crystal; system; theory; remark; initial-state O 1s core-level binding energy shift relative to the O average in the defect-free film [eV]; defect-induced initial-state shift in the O 1s binding energy of the same atom [eV]
amorphous InGaZnO4 of low density (4.75 g/cm³); "O atom (bonded to 1 Ga and 2 Zn; 3.69 Å from the defect) at an O vacancy holding two H (charge +2; as one H on metal and a hydroxyl; the missing O was bonded to 1 In, 1 Ga and 1 Zn; nearest metals Ga at 1.8 Å, In at 2.1 Å, Zn at 2.6 Å, Ga at 3.1 Å and Zn at 3.8 Å)"; DFT (r2SCAN); "not checked against measurements; a learned potential made the glass; without the cell's charged background, about 0.2 eV higher per unit of positive charge; with the core hole its sign may differ"; -0.04; 0.02